First-principles data

| Formula | Symmetry | Theory | Remark | Result | measured |
|---|---|---|---|---|---|
| Ag2FeGeSe4 | Pmn21 | DFT-r2SCAN | - | largest atomic moment 3.31 μB; magnetisation 0.00 T; lead of parallel spins over the best other order -8 meV per magnetic atom | - |
| Fe3V2O8 | C2/m | r²SCAN+U | the magnetic order is undecided | largest atomic moment 3.92 μB; magnetisation 0.16 T; size of the spin polarisation at Fermi level 100 %; lead of parallel spins over the best other order -140 meV per magnetic atom | - |
| Ba2Mn2BiAs3 | Imm2 | DFT-r2SCAN | - | largest atomic moment 4.02 μB; magnetisation 0.00 T; lead of parallel spins over the best other order -402 meV per magnetic atom | - |
| Fe6SiP2 | P-6 | DFT-PBE | - | largest atomic moment 2.17 μB; magnetisation 1.18 T; size of the spin polarisation at Fermi level 86 %; lead of parallel spins over the best other order 53.7 meV per magnetic atom | - |
| Heusler Pd2MnAl | Fm-3m | DFT-r2SCAN | the magnetic order is undecided | largest atomic moment 4.07 μB; magnetisation 0.88 T; size of the spin polarisation at Fermi level 19 %; lead of parallel spins over the best other order 1 meV per magnetic atom | Pd2MnAl (phase not stated): ordered moment 4.4 μB (for Mn, disordered, neutron diffraction) |
| K5Cu4O9 | Immm | DFT-r2SCAN | - | largest atomic moment 0.92 μB; magnetisation 0.00 T; lead of parallel spins over the best other order -1 meV per magnetic atom | - |
| MnGeO3 | R3c | r²SCAN+U | - | largest atomic moment 4.16 μB; magnetisation 0.00 T; lead of parallel spins over the best other order -12 meV per magnetic atom | MnGeO3 (orthorhombic, Pbca): ordered moment 4.37 μB (for Mn, 1.1 K, Mn I site) |
| LiFeO2 | Fd-3m | DFT-r2SCAN | - | largest atomic moment 3.88 μB; magnetisation 0.00 T; lead of parallel spins over the best other order -15 meV per magnetic atom | LiFeO2 (tetragonal, I41/amd): ordered moment 4.5 μB (for Fe, 77 K) |